Calculated properties

| formula | space group | method | result |
|---|---|---|---|
| Ba<sub>2</sub>RhZn<sub>6</sub> | P-3m1 | DFT-r2SCAN | plasma frequency 4.15 eV; rms Fermi velocity 5.78 ×10⁵ m/s; resistivity times mean free path 17.3 ×10⁻¹⁶ Ω m²; lowest plasma frequency 3.91 eV; highest plasma frequency 4.60 eV; resistivity times mean free path along best axis 14.2 ×10⁻¹⁶ Ω m² |
| Pt<sub>2</sub>Bi<sub>3</sub>Sb | P2<sub>1</sub> | r2SCAN+rVV10 | elastic constant (C11) 183 GPa; elastic constant (C12) 62.0 GPa; elastic constant (C13) 62.6 GPa; elastic constant (C22) 183 GPa; elastic constant (C23) 61.7 GPa; elastic constant (C33) 184 GPa |
| Hf<sub>7</sub>ZrO<sub>16</sub> | I-4m2 | r2SCAN + spin-orbit coupling | r2SCAN gap with the coupling 5.10 eV |
| Ti<sub>2</sub>RhPdCu<sub>2</sub>Al<sub>2</sub> | P-4m2 | DFT-r2SCAN | mean Bader basin volume (Ti) 9.7 Å³; mean Bader basin volume (Rh) 23.3 Å³; mean Bader basin volume (Pd) 22.5 Å³; mean Bader basin volume (Cu) 15.4 Å³; mean Bader basin volume (Al) 8.0 Å³ |
| Fr<sub>2</sub>LiF<sub>3</sub> | C2/m | DFT-r2SCAN | electrons per atom (filled shells, F 2p) 5.8; band centre from the valence band top (filled shells, F 2p) -0.64 eV |
| Y4GeAs2 | I-42d | DFT-r2SCAN | mean Bader charge (Y) 1.57 e; mean Bader charge (Ge) -2.23 e; mean Bader charge (As) -2.02 e |
| RbAuGa2Br8 | P-3 | r2SCAN+rVV10 | electron density of states mass 0.34 m_e; effective density of conduction states at 300 K 4.9e+18 per cm³; distance to the next conduction band 1.32 eV; hole mass 4.1 m_e; hole density of states mass 7.7 m_e; effective density of valence states at 300 K 5.3e+20 per cm³ |
| La<sub>2</sub>Pd<sub>4</sub>ZnAs<sub>3</sub> | P-4m2 | DFT-r2SCAN | field gradient Vzz (La) -3.13 ×10²¹ V/m²; field gradient's asymmetry (La) 0.54; quadrupole coupling size (La) 15.6 MHz; highest NQR line (La) 3.24 MHz; field gradient Vzz (Zn) -0.27 ×10²¹ V/m²; field gradient's asymmetry (Zn) 0.00 |